Simulation summary

rev-vdW-DF2 gives subsurface interstitial C under the Si-terminated MnP-type RhSi(011) surface (axes b < a < c, 1.3 C atoms/nm², most stable site up to 2.15 Å deep) a C vibrational frequency (lowest of three modes, frozen lattice) of 531 1/cm, a C vibrational frequency (second highest of three modes, frozen lattice) of 613 1/cm and a C vibrational frequency (highest of three modes, frozen lattice) of 762 1/cm.
r2SCAN meta-GGA gives an extra C atom in amorphous W2C (in one cell, at the most stable site, with nearby atoms W 2.05, W 2.06, W 2.08, W 2.08, W 2.10 Å away) (remark: a learned potential made the glass) a C vibrational frequency (frozen host, lowest of three modes) of 531 1/cm, a second-highest of the three vibrational frequencies of C in the frozen host of 700 1/cm and a C vibrational frequency (frozen host, highest of three modes) of 769 1/cm.